First-principles data

We ran LDA on a neutral O vacancy (site 2 of 8) in MgCd2Zn5O8 [Pm] (32-atom cell, from the pure elements) (remark: doubtful: it includes the strain energy of another functional's geometry) and found that its formation energy is 4.50 eV. When a neutral Al interstitial in InAlPSb [P3m1] (36-atom cell, from the pure elements) is calculated with LDA (remark: doubtful: it includes the strain energy of another functional's geometry), the formation energy is 1.31 eV. When neutral platinum on the tin site (Pt_Sn) in tetragonal SnPt6Mg [P4/mmm, no. 123] (32-atom supercell, referenced to the pure elements) is calculated with MACE-MPA-0 (machine-learned potential), the formation energy is 1.79 eV. When a neutral vacant tellurium site (Va_Te) in orthorhombic ZnBeSeTe [Pmm2, no. 25] (32-atom supercell, referenced to the pure elements) is calculated with r2SCAN, the formation energy is 2.90 eV. When neutral aluminum on the antimony site (Al_Sb) (site 5 of 6) in rhombohedral AlGa6AsSb6 [R3m, no. 160] (42-atom supercell, referenced to the pure elements) is calculated with PBEsol, the formation energy is 1.55 eV. When a neutral Sc vacancy in YScGa2N4 [P2/m] (32-atom cell, from the pure elements) is calculated with r2SCAN, the formation energy is 8.95 eV. We ran PBEsol on a neutral vacant copper site (Va_Cu) in monoclinic CuAu4Pd3 [C2/m, no. 12] (32-atom supercell, referenced to the pure elements) and found that its formation energy is 1.16 eV. When a neutral vacant oxygen site (Va_O) (5-fold site) in tetragonal ZnCuBa2O4 [P4/mmm, no. 123] (32-atom supercell, referenced to the pure elements) is calculated with r2SCAN, the formation energy is 3.63 eV. We ran r²SCAN+SOC on a neutral carbon self-interstitial (C_i) in rhombohedral MoHf4C5 [R-3m, no. 166] (30-atom supercell, referenced to the pure elements) (remark: doubtful: it includes the strain energy of another functional's geometry) and found that its formation energy is 4.43 eV. We ran PBEsol on a neutral vacant magnesium site (Va_Mg) in trigonal Y2Mg6Ca [P-31m, no. 162] (54-atom supercell, referenced to the pure elements) and found that its formation energy is 1.27 eV. We ran HSE06 on neutral palladium on the cadmium site (Pd_Cd) in orthorhombic CdPdCa [Pnma, no. 62] (24-atom supercell, referenced to the pure elements) (remark: doubtful: it includes the strain energy of another functional's geometry) and found that its formation energy is -0.16 eV. When neutral copper in an interstitial position (Cu_i) in monoclinic Al3GaB2P6 [C2, no. 5] (36-atom supercell, referenced to the pure elements) is calculated with PET-OMat-S (machine-learned potential), the formation energy is 1.71 eV. We ran optPBE-vdW on a neutral Ge vacancy (next to 5 Ge, 4 Hf and 1 Ta) in Hf2TaGe6 [C222] (36-atom cell, from the pure elements) (remark: doubtful: it includes the strain energy of another functional's geometry) and found that its formation energy is 1.78 eV. We ran HSE06 on a neutral P vacancy (site 2 of 4) in Al6P4AsSb [Pm] (48-atom cell, from the pure elements) (remark: doubtful: it includes the strain energy of another functional's geometry) and found that its formation energy is 4.64 eV. When neutral aluminum on the gallium site (Al_Ga) (site 3 of 6) in trigonal AlGa3As4 [P3m1, no. 156] (48-atom supercell, referenced to the pure elements) is calculated with LDA (remark: doubtful: it includes the strain energy of another functional's geometry), the formation energy is -0.36 eV. We ran r²SCAN+SOC on a neutral V vacancy in TiV2Sb [P42/mmc] (32-atom cell, from the pure elements) (remark: doubtful: it includes the strain energy of another functional's geometry) and found that its formation energy is 1.73 eV. We ran LDA on a neutral Se-on-Sn antisite in SnGeSe4 [Pc] (36-atom cell, from the pure elements) (remark: doubtful: it includes the strain energy of another functional's geometry) and found that its formation energy is 2.22 eV. We ran r²SCAN+SOC on neutral tantalum on the tungsten site (Ta_W) (site 2 of 2) in trigonal W2TaTi2N5 [P3m1, no. 156] (40-atom supercell, referenced to the pure elements) (remark: doubtful: it includes the strain energy of another functional's geometry) and found that its formation energy is -2.40 eV. We ran r2SCAN on a neutral oxygen self-interstitial (O_i) in monoclinic MnZnY2O6 [C2/m, no. 12] (40-atom supercell, referenced to the pure elements) and found that its formation energy is 3.10 eV. We ran PBEsol on a neutral calcium self-interstitial (Ca_i) in orthorhombic La3CaTe4 [Cmmm, no. 65] (32-atom supercell, referenced to the pure elements) and found that its formation energy is 2.83 eV. When neutral tellurium on the zinc site (Te_Zn) (next to 2 Se and 2 Te) in orthorhombic Zn4SSeTe2 [Pmm2, no. 25] (32-atom supercell, referenced to the pure elements) is calculated with PBEsol, the formation energy is 3.23 eV. When a neutral Mo vacancy in V3Mo3Sn2 [R32] (32-atom cell, from the pure elements) is calculated with r²SCAN+SOC (remark: doubtful: it includes the strain energy of another functional's geometry), the formation energy is 2.59 eV. When neutral ruthenium on the platinum site (Ru_Pt) (next to 8 Pt and 4 Ru) in tetragonal Pt3Ru4 [I4/mmm, no. 139] (supercell of 35 atoms, under ruthenium-rich conditions) is calculated with r2SCAN, the formation energy is 0.36 eV. We ran vdW-DF3-opt1 on a neutral rubidium self-interstitial (Rb_i) in orthorhombic AlKRbF5 [Pmmm, no. 47] (32-atom supercell, referenced to the pure elements) (remark: doubtful: it includes the strain energy of another functional's geometry) and found that its formation energy is 0.76 eV. When a neutral vacant nitrogen site (Va_N) (next to 3 Nb and 3 W) in trigonal WNbTiN3 [P3m1, no. 156] (24-atom supercell, referenced to the pure elements) is calculated with BEEF-vdW, the formation energy is 3.32 eV. We ran SevenNet-l3i5 (machine-learned potential) on a neutral Nb-on-Ta antisite (next to 8 W) in Ta3NbW8 [P3m1] (36-atom cell, from the pure elements) and found that its formation energy is 0.18 eV. We ran r2SCAN on neutral barium on the lanthanum site (Ba_La) in tetragonal LaMg5Ba4 [P4/mmm, no. 123] (40-atom supercell, referenced to the pure elements) and found that its formation energy is 0.27 eV. When a neutral vacant cesium site (Va_Cs) in tetragonal PdCs2H2 [I4/mmm, no. 139] (25-atom supercell, referenced to the pure elements) is calculated with r²SCAN+D3(BJ)-ATM, the formation energy is 1.98 eV. We ran MACE-MPA-0 (machine-learned potential) on a neutral vacant nickel site (Va_Ni) (site 2 of 4) in tetragonal Ni9V2Ge [P4/mmm, no. 123] (48-atom supercell, referenced to the pure elements) and found that its formation energy is 1.99 eV. We ran BEEF-vdW on neutral carbon on the nitrogen site (C_N) (site 2 of 2) in trigonal Zr8Ge2C3N3 [P-3m1, no. 164] (48-atom supercell, referenced to the pure elements) (remark: doubtful: it includes the strain energy of another functional's geometry) and found that its formation energy is 1.04 eV. When a neutral Sn vacancy in ScSnO2 [R-3m] (28-atom cell, from the pure elements) is calculated with LDA (remark: doubtful: it includes the strain energy of another functional's geometry), the formation energy is 1.42 eV. We ran LDA on a neutral vacant arsenic site (Va_As) (site 1 of 2) in monoclinic BiY4As2Se [P2/m, no. 10] (32-atom supercell, referenced to the pure elements) (remark: doubtful: it includes the strain energy of another functional's geometry) and found that its formation energy is 4.16 eV.